Computed values

Compound	Space group	System	Functional	Remark	ε_⊥ (normal to the (0001) plane) [%]
WNbO4	P-6m2	-2% biaxial strain in the (0001) plane	PBE+D3(BJ)	-	0.844
trigonal In3GaTe2Se2	#156	(0001) plane strained biaxially by +2.4%	r2SCAN+D3(BJ)	-	-1.545
rhombohedral Fe2Co	#155	(0001) plane strained biaxially by -1.5%	DFT-PBEsol	-	0.806
Ge3Si5C5Sn3	R3m	+1.5% biaxial strain in the (0001) plane	DFT-PBE	-	-0.533
hexagonal GeSb4Te7	#164	(0001) plane strained biaxially by +1%	rVV10	-	-1.063
rhombohedral ScInO3	#148	(0001) plane strained biaxially by -1%	DFT-PBEsol	-	0.823
nevskite (BiSe)	-	(0001) plane strained biaxially by +1.5%	PBE+D3(BJ)	-	-1.766
trigonal CrMoN2	#164	(0001) plane strained biaxially by +3%	DFT-PBE	doubtful	-1.555
rhombohedral LuGa2AlS6	#146	(0001) plane strained biaxially by +4.5%	DFT-PBEsol	-	-3.726
trigonal Sn2GeTe3	#164	(0001) plane strained biaxially by -2%	DFT-PBEsol	-	1.945
trigonal Ga4Te3Se	#156	(0001) plane strained biaxially by +2.25%	PBE+D3(BJ)	-	-1.392
rhombohedral Mg6As3Bi	#166	(0001) plane strained biaxially by -1.5%	DFT-PBEsol	-	1.786